Simulation summary

At the r2SCAN+rVV10 level, rs-MgO (16-f.u. supercell, 1 Mg replaced with Be) ((111) film clamped to the lattice of VN, space group Cm) (remark: not checked against measurements) shows an effective coordination number of Be of 3, a maximum displacement of beryllium atoms from their ideal sites of 0.54 Å and a maximum displacement of oxygen atoms from their ideal sites of 0.13 Å.